Computed values

Calculations on the band of the Si-O stretch of OH bonded to Si (mixed with the motion of the slab's own bonds; bend of OH bonded to Si; 5 modes per cell) at the reacting site before the step Ta-O-H* + HfCl4 → Ta-O-HfCl3* + HCl (earlier: TaCl5 binds at O-H and loses Cl as HCl, then H2O replaces the grafted group's Cl with OH, releasing HCl (four times)) on α-cristobalite SiO2(101) with 4.9 single silanols per nm² (1.6 nm² cell) with r2SCAN+rVV10 (remark: such values missed their lab check in r2SCAN+rVV10) yield a harmonic wavenumber of the band's lowest mode of 894 cm-1, a harmonic wavenumber of the band's highest mode of 978 cm-1, a harmonic wavenumber (as seen by a field normal to the surface) of 938 cm-1 and a harmonic wavenumber (as seen by a field parallel to the surface) of 950 cm-1.

Calculations on the band of the scissor of NH2 bonded to Si (3 modes per cell) at the reacting site before the step N-H* + RuCp2 → N-Ru(C5H5)* + CpH on β-Si3N4(0001) surface terminated with 6.0 NH2 and 6.0 NH per nm² (computational cell 1.5 nm² in area) with r2SCAN+rVV10 (remark: such values missed their lab check in r2SCAN+rVV10) yield a harmonic wavenumber of the band's lowest mode of 1525 cm-1, a harmonic wavenumber of the band's highest mode of 1532 cm-1, a harmonic wavenumber (as seen by a field normal to the surface) of 1532 cm-1 and a harmonic wavenumber (as seen by a field parallel to the surface) of 1525 cm-1.

Calculations on the band of the rock of CH3 bonded to Pt (mixed with the bend of CH bonded to two C and Pt; 6 modes per cell) at the reacting site after the step Pt(MeCp)Me3 → C9H15Pt* + H* (Pt(MeCp)Me3 dissociates at a C-H bond of the ring's methyl) on p(2×2)-O on Ir(111) at a quarter monolayer in fcc hollows (computational cell 1.0 nm² in area) with r2SCAN+rVV10 (remark: such values missed their lab check in r2SCAN+rVV10; the product may have lower forms) yield a harmonic wavenumber of the band's lowest mode of 828 cm-1 and a harmonic wavenumber of the band's highest mode of 882 cm-1.

Calculations on the band of the bend of SiH bonded to three Si (2 modes per cell) at the reacting site after the step Ge2H6(g) → Ge2H5* + H* (at two bonded surface atoms (bare Si and bare Si)) on otherwise H-terminated Si(110) (computational cell 1.3 nm² in area) with r2SCAN+rVV10 (remark: the product may have lower forms) yield a harmonic wavenumber of the band's lowest mode of 628 cm-1 and a harmonic wavenumber of the band's highest mode of 636 cm-1.

Calculations on the band of the Ge-Cl stretch of Cl bonded to Ge (8 modes per cell) on Ge(100)-(2×1), with one Cl on each dimer atom (1.3 nm² cell) with r2SCAN+rVV10 yield a harmonic wavenumber of the band's lowest mode of 399 cm-1, a harmonic wavenumber of the band's highest mode of 437 cm-1, a harmonic wavenumber (as seen by a field normal to the surface) of 437 cm-1 and a harmonic wavenumber (as seen by a field parallel to the surface) of 408 cm-1.

With r2SCAN+rVV10, we obtain for the band of the in-plane vibration of H bonded to three Rh (the higher in wavenumber of 2 such; 5 modes per cell) at the reacting site before the step SiH3* → SiH2* + H* (earlier: SiH4 dissociates at its bond to H) on bare (111)-oriented Rh (computational cell 1.0 nm² in area) (remark: such values missed their lab check in r2SCAN+rVV10; two H had left the Si atom beforehand, which the equation doesn't show) a harmonic wavenumber of the band's lowest mode of 709 cm-1 and a harmonic wavenumber of the band's highest mode of 770 cm-1.

With r2SCAN+rVV10, we obtain for the band of the antisymmetric Hf-O stretch of OH bonded to two Hf (4 modes per cell) on aminated m-HfO2(001) carrying 3.8 μ2-NH2 and 3.8 μ2-OH per nm² (computational cell 1.1 nm² in area) (remark: such values missed their lab check in r2SCAN+rVV10; less sure, as it couples to atoms that were held) a harmonic wavenumber of the band's lowest mode of 523 cm-1 and a harmonic wavenumber of the band's highest mode of 540 cm-1.

Calculations on the band of the Al-F stretch of F bonded to two Al (mixed with the symmetric Al-F stretch of F bonded to two Al; motion of the slab's own bonds; 20 modes per cell) on fluorinated α-Al2O3(0001), with 15.3 bridging F per nm² (computational cell 1.4 nm² in area) with r2SCAN+rVV10 (remark: such values missed their lab check in r2SCAN+rVV10) yield a harmonic wavenumber of the band's lowest mode of 641 cm-1 and a harmonic wavenumber of the band's highest mode of 710 cm-1.

With r2SCAN+rVV10, we obtain for the band of the rock of CH3 bonded to Si (mixed with the antisymmetric Si-C stretch of CH3 bonded to Si; the 3rd highest in wavenumber of 3 such; 3 modes per cell) at the reacting site after the step SiMe3(NMe2) → SiMe3* + NMe2* on Mo(110)-(2×1)-O surface, 0.5 ML O in threefold hollows (computational cell 1.1 nm² in area) (remark: such values missed their lab check in r2SCAN+rVV10; the product may have lower forms) a harmonic wavenumber of the band's lowest mode of 666 cm-1 and a harmonic wavenumber of the band's highest mode of 687 cm-1.

Calculations on the band of the Hf-Cl stretch of Cl bonded to Hf (2 modes per cell) at the reacting site after the step O-H* + HfCl4 → O-HfCl3* + HCl on AlN(10-10) slab with a single H adsorbed on every top-layer N and a single OH on every top-layer Al (computational cell 0.9 nm² in area) with r2SCAN+rVV10 (remark: the product may have lower forms; less sure, as it couples to atoms that were held) yield a harmonic wavenumber of the band's lowest mode of 321 cm-1, a harmonic wavenumber of the band's highest mode of 355 cm-1, a harmonic wavenumber (as seen by a field normal to the surface) of 355 cm-1 and a harmonic wavenumber (as seen by a field parallel to the surface) of 331 cm-1.

Calculations on the band of the bend of CH bonded to two C and Ru (mixed with the skeletal bend at CH bonded to two C and Ru; the 4th highest in wavenumber of 5 such; 11 modes per cell) at the reacting site after the step RuCp2 → C10H9Ru* + H* (RuCp2 dissociates at a C-H bond of a ring) on Ru(0001)-(2×2)-O (hcp hollow, 1/4 ML) (computational cell 1.0 nm² in area) with r2SCAN+rVV10 (remark: such values missed their lab check in r2SCAN+rVV10; the product may have lower forms) yield a harmonic wavenumber of the band's lowest mode of 813 cm-1 and a harmonic wavenumber of the band's highest mode of 908 cm-1.